formula & symmetry & functional & mean atomic volume [Å3/atom] \\
\hline
Ge$_{2}$Bi$_{2}$SeTe$_{4}$ & No. 8 & PET-MAD-S 1.6 (machine-learned potential) & 33 \\